inverse spinel dimagnesium titanate [Imma, orthorhombic], biaxially strained by -1.5% in the (010) plane by GGA-PBEsol (remark: doubtful) => mean electron effective mass 1.52 m_e
tetragonal Sr3In2O6 [I4/mmm, tetragonal], +1.5% biaxial strain parallel to (001), zero out-of-plane strain by HLE16 => mean electron effective mass 0.39 m_e
ZnPb3O4 [Amm2] by mBJ => mean electron effective mass 0.54 m_e
SiO2 [P21], +4.5% shear strain between [100] and [010] by GGA-PBEsol => mean electron effective mass 0.55 m_e; vs measured: SiO2 (amorphous): electron mass = 0.5 m_e (film, tunnelling effective mass, thermally grown thin oxide, Fowler-Nordheim tunnelling)
rhombohedral ZrNb3O6 [R-3, rhombohedral] by EV93 (remark: doubtful) => mean electron effective mass 2.53 m_e
AlZn2SbO6 [R3] by TASK => mean electron effective mass 0.34 m_e
tetragonal SrPbW2O8 [I-4, tetragonal] by HSE => mean electron effective mass 1.24 m_e
orthorhombic ordered Al0.25Ga0.75N [Amm2, orthorhombic] by N12 => mean electron effective mass 0.25 m_e